| crystal | space group | case | theory | result | observed |
|---|---|---|---|---|---|
| beta-magnesium dichloride | - | gold substitutional on magnesium ($\mathrm{Au_{Mg}}$), 1 of 9 replaced | HSE06@PBE | theoretical widest gap near the Fermi level 2.806 eV; theoretical gap between filled and empty levels 1.418 eV; net spin moment of the cell 1 μB; largest spin moment on one atom 0.440 μB | undoped MgCl2 (R-3m): band gap 9.2 eV |
| ordered Sn$_{0.125}$Ge$_{0.125}$Si$_{0.75}$ | R3m, No. 160 | - | PBE0 | theoretical widest gap near the Fermi level 1.397 eV; theoretical gap between filled and empty levels 1.397 eV | - |